First-principles data

## NaCu2 (No. 227), La(Na) defect, sublattice concentration 1/8
r²SCAN results
substitution energy: -0.75 eV

## ZrTiH4 (No. 12), Bi(Zr) defect, sublattice concentration 1/4
vdW-DF-C09 results
remark: doubtful: it includes the strain energy of another functional's geometry
substitution energy: 4.51 eV

## TaMoN2 (No. 187), Ti(Ta) defect, sublattice concentration 1/9
PET-OMat-S (machine-learned potential) results
substitution energy: -1.42 eV

## disilver fluoride (Ag2F) (No. 164), N(F) defect, sublattice concentration 1/9
LDA results
substitution energy: 5.36 eV

## cotunnite-type barium hydride, Ca(Ba) defect, sublattice concentration 1/8
GGA-PBEsol results
substitution energy: 0.09 eV

## indium(I) iodide (InI) (No. 63), S(I) defect, sublattice concentration 1/12
rev-vdW-DF2 results
substitution energy: 1.18 eV

## tetragonal yttrium oxychloride, Zr(Y) defect, sublattice concentration 1/8
r²SCAN results
substitution energy: 2.63 eV

## TiMoS4 (No. 187), Se(S) defect (next to 3 Ti), sublattice concentration 1/16
PET-MAD-S 1.6 (machine-learned potential) results
remark: doubtful: it includes the strain energy of another functional's geometry
substitution energy: 0.39 eV

## In2Ga4P3Sb3 (No. 25), Sn(In) defect, sublattice concentration 1/4
GGA-PBE results
remark: doubtful: it includes the strain energy of another functional's geometry
substitution energy: 0.69 eV

## WMoSSe3 (P3m1), N substituting for Se (site 1 of 3), 1 in 12
rev-vdW-DF2 results
substitution energy: 1.16 eV

## NbWS4 (No. 187), P(S) defect (next to 3 Nb), sublattice concentration 1/16
PBE+D3(BJ) results
substitution energy: 2.16 eV

## zinc-blende CdTe (F-43m), Cl substituting for Te, 1 in 16
optB86b-vdW results
remark: doubtful: it includes the strain energy of another functional's geometry
substitution energy: 0.08 eV

## Ga5AlN6 (No. 156), Pb(Ga) defect (site 5 of 5), sublattice concentration 1/20
GGA-PBEsol results
remark: doubtful: it includes the strain energy of another functional's geometry
substitution energy: 4.13 eV

## PtSTe (No. 156), Sb(Te) defect, sublattice concentration 1/9
PET-MAD-S 1.6 (machine-learned potential) results
remark: doubtful: it relaxed to a cell whose proportions differ from the given one's by over 8%
substitution energy: -0.13 eV

## Ge11Si (No. 1), Sb(Ge) defect (site 7 of 11), sublattice concentration 1/22
GGA-PBE results
remark: doubtful
substitution energy: 0.45 eV

## TaWS4 (No. 187), Fe(W) defect, sublattice concentration 1/4
PBE+D3(BJ) results
substitution energy: 2.59 eV

## GaAl5P3As3 (No. 156), Pb(Al) defect (site 3 of 5), sublattice concentration 1/20
PET-OMat-S (machine-learned potential) results
substitution energy: 1.99 eV

## willemite-II Si3N4 (I-43d), C substituting for N, 1 in 16
GGA-PBEsol results
substitution energy: 3.31 eV

## rhombohedral indium monoselenide, S(Se) defect (site 1 of 2), sublattice concentration 1/14
MACE-MPA-0+D3(BJ) (machine-learned potential) results
substitution energy: -0.19 eV

## SnGeSi14 (No. 111), As(Si) defect (site 5 of 5), sublattice concentration 1/28
GGA-PBE results
substitution energy: 0.52 eV

## K2Na3Br5 (No. 139), Sr(K) defect, sublattice concentration 1/10
PET-OMat-S (machine-learned potential) results
substitution energy: -0.53 eV

## Cs3La3Si2I4 (No. 9), Ca(La) defect (site 1 of 3), sublattice concentration 1/6
GGA-PBEsol results
remark: doubtful: it includes the strain energy of another functional's geometry
substitution energy: 0.13 eV

## LuAu2In (No. 225), Pb(In) defect, sublattice concentration 1/8
WC results
remark: doubtful: it includes the strain energy of another functional's geometry
substitution energy: 0.71 eV

## CoNiSn4 (No. 123), Fe(Ni) defect, sublattice concentration 1/4
GGA-PBE results
substitution energy: 1.07 eV

## MoWSe4 (No. 164), substitutional vanadium on the W site, sublattice concentration 1/6
MACE-MPA-0+D3(BJ) (machine-learned potential) results
substitution energy: -0.28 eV

## Ti3WSi8 (No. 6), Sn(Si) defect (next to 4 Si and 4 Ti), sublattice concentration 1/32
SevenNet-l3i5 (machine-learned potential) results
substitution energy: 1.15 eV

## Ge2Si (No. 156), As(Si) defect (site 1 of 2), +4.5% biaxial strain in the (0001) plane (cubic {111}), 1 in 8 substituted
LDA results
remark: doubtful: it includes the strain energy of another functional's geometry
substitution energy: 0.02 eV

## phosphorus (P), Si(P) defect in a sheet, sublattice concentration 1/32
r²SCAN results
substitution energy: 1.02 eV

## RuCuAl (F-43m), Sn substituting for Al, 1 in 8
GGA-PBE results
substitution energy: 0.60 eV

## GeSi3O8 (No. 65), N(O) defect (site 1 of 3), sublattice concentration 1/16
GGA-PBEsol results
substitution energy: 4.57 eV

## Cd2Hg2SeTe3 (P3m1), As substituting for Se, 1 in 4
GGA-PBEsol results
substitution energy: 1.10 eV

## ZrTiS3Se (No. 156), Hf(Zr) defect, sublattice concentration 1/4
PET-OMat-S+D3(BJ) (machine-learned potential) results
substitution energy: -0.12 eV